First-principles data

r²SCAN predicts that the (211) surface of K2Sn2O3 (I213) (ending in O (out of KSnO) over Sn, from the bulk band edges) has a VBM depth below vacuum of 3.25 eV.
HSE06 predicts that the AlGaF<sub>6</sub> (11-20) surface (R-3, no. 148) (2 F termination above F, from the bulk band edges) has a VBM depth below vacuum of 13.74 eV.
HSE06 predicts that the (110) surface of PBr7 (Pnma) (ending in Br over half a plane of Br, Br, P, half a plane of Br, 2 Br and Br, from the bulk band edges) has a VBM depth below vacuum of 6.75 eV.
HSE06 gives the (11-20) surface of BaB12H12 (P31c) (ending in half a plane of H over half a plane of H, half a plane of H, B, H, B, B, half a plane of H and B, from the bulk band edges) a VBM depth below vacuum of 8.42 eV.
HSE06 predicts that the SnCa<sub>3</sub>S<sub>4</sub> (001) surface (P4/mmm, no. 123) (a half layer of SnS termination above CaS, from the bulk band edges) has a VBM depth below vacuum of 4.31 eV.
HSE06 predicts that the (001) surface of SrGe2B2O8 (Pnma) (ending in SrO3 over 2 B, from the bulk band edges) has a VBM depth below vacuum of 8.09 eV.
r2SCAN+rVV10 gives the RbSb<sub>2</sub> (100) surface (C2/m, no. 12) (Rb termination above Sb, from the bulk band edges) a VBM depth below vacuum of 2.66 eV.
r2SCAN+U predicts that the (010) surface of FeSiO3 (C2/c) (ending in FeO2 over Fe, from the bulk band edges) has a VBM depth below vacuum of 5.36 eV.
HSE06 gives the rhombohedral BaCN<sub>2</sub> (11-20) surface (2 N termination above Ba<sub>2</sub>C<sub>2</sub>, from the bulk band edges) a VBM depth below vacuum of 4.82 eV.
r2SCAN+U predicts that the (100) surface of Ca2NbMoO6 (C2/m) (ending in 2 O over NbMo, from the bulk band edges) has a VBM depth below vacuum of 4.53 eV.
r²SCAN gives the Zn<sub>2</sub>Si<sub>2</sub>AsP<sub>3</sub> (100) surface (C2, no. 5) (a half layer of AsP termination above ZnSi, from the bulk band edges) a VBM depth below vacuum of 5.73 eV.
HSE06 predicts that the SrNi(CN)<sub>4</sub>·5H<sub>2</sub>O (010) surface (C2/m, no. 12) (2 H termination above 2 H and 2 N, from the bulk band edges) has a VBM depth below vacuum of 7.56 eV.